With PBEsol, we obtain for Sc2TaNbO8 (Pnc2, #30) (+2.4% biaxial strain in the (001) plane) (remark: doubtful: the result may have an error that comes from the set-up or the analysis) a conduction-band effective mass of 1.12 m0.

Calculations on Pb3Ti2SnO9 (Cm, #8) (-1.5% uniaxial strain along [001]) with AM05 (remark: doubtful) yield a conduction-band effective mass of 1.29 m0.

With PBEsol, we obtain for CaK2Se2 (P-3m1, #164) (+1.6% biaxial strain in the (10-10) plane, other dimensions held) a conduction-band effective mass of 0.24 m0.

Calculations on CuC2N3 (Cmcm, #63) with HSE06+D3(BJ) yield a conduction-band effective mass of 0.38 m0.

Calculations on C5Cl3MnO5Sn (P2_1/c, #14) (+2% biaxial strain in the (001) plane) with LDA yield a conduction-band effective mass of 1.69 m0.

With WC, we obtain for Mg2Hg3Zn2Te7 (R3m) a conduction-band effective mass of 0.04 m0.

Calculations on Li2HgSnSSe3 (Cm, #8) with rev-vdW-DF2 yield a conduction-band effective mass of 0.14 m0.

Calculations on YBiO2Se (Cmcm, #63) (+2.4% biaxial strain in the (100) plane, other dimensions held) with HSE06 yield a conduction-band effective mass of 0.59 m0.

Calculations on HfSn4Se10 (P-3m1, #164) with rev-vdW-DF2 yield a conduction-band effective mass of 0.39 m0.

With HSE06+D3, we obtain for C14H14Cl2HgN2O (P-1) (remark: doubtful) a conduction-band effective mass of 3.40 m0.

With HSE06, we obtain for Na2SiMoN4 (I-4, #82) a conduction-band effective mass of 1.66 m0.

With mBJ, we obtain for SrCaPb (Pnma, #62) (+2.4% shear strain between [010] and [001]) a conduction-band effective mass of 0.28 m0.

With r2SCAN+D3(BJ), we obtain for gamma-SeO2 a conduction-band effective mass of 0.88 m0.

Calculations on RbGaBr6 (P1, #1) with SCAN (remark: doubtful) yield a conduction-band effective mass of 2.20 m0.

With rVV10, we obtain for C5H8NO3PS (P2_1/c, #14) (remark: doubtful) a conduction-band effective mass of 7.66 m0.

Calculations on beta-Zn2V2O7 (+5.4% shear strain between [010] and [100]) with optB88-vdW (remark: doubtful: the cells may differ in a second way, such as a distortion that only some of them made, so their differences needn't come from the stated change) yield a conduction-band effective mass of 1.53 m0.

Calculations on CuInHf2O6 (R3, #146) with LDA yield a conduction-band effective mass of 0.47 m0.

With r2SCAN, we obtain for MgCuAgI4 (Ama2) a conduction-band effective mass of 0.26 m0.

Calculations on Rb3KCu2P2 (Pm) with mBJ yield a conduction-band effective mass of 0.52 m0.

With vdW-DF-cx, we obtain for SrZn7O8 (P3m1, #156) (on the lattice of CaZn7O8) a conduction-band effective mass of 0.19 m0.

Calculations on Sr2Sc2O5 (P4/mmm, #123) (-3% uniaxial strain along [100]) with SCAN+rVV10 yield a conduction-band effective mass of 0.74 m0.

Calculations on Cs2Ca2H2Cl3F (Cmme) with PBEsol yield a conduction-band effective mass of 0.58 m0.

With r2SCAN, we obtain for Ba2PdS (Imma, #74) a conduction-band effective mass of 0.34 m0.

With r2SCAN, we obtain for AgBC4N4 (P-43m) a conduction-band effective mass of 2.55 m0.

With HSE06+D3, we obtain for SnCl3Br (Pmn21) (at 1 GPa) a conduction-band effective mass of 0.72 m0.

Calculations on SnGe2SeTe2 (Immm, #71) with optB88-vdW (remark: doubtful: the gap is so narrow that the bands may be inverted) yield a conduction-band effective mass of 0.09 m0.

With r2SCAN+rVV10, we obtain for Na6AsPS8 (Pm, #6) (+2% uniaxial strain along [001], other dimensions held) (remark: doubtful) a conduction-band effective mass of 2.00 m0.

Calculations on MgSn5O6 (P4mm) (+2% biaxial strain in the (001) plane, other dimensions held) with rev-vdW-DF2 yield a conduction-band effective mass of 0.42 m0.

Calculations on LaYAl2O6 (Imm2, #44) (+1.6% uniaxial strain along [100]) with PBEsol yield a conduction-band effective mass of 0.78 m0.

Calculations on Lu2MoWN6 (R3, #146) with r2SCAN+rVV10 yield a conduction-band effective mass of 0.59 m0.

With HSE06, we obtain for Sr5N2Se2 (C2/m, #12) (+3% biaxial strain in the (001) plane, other dimensions held) a conduction-band effective mass of 0.26 m0.

With GLLB-SC, we obtain for C4Br4S3 (P-1, #2) (at 2 GPa) (remark: doubtful) a conduction-band effective mass of 1.39 m0.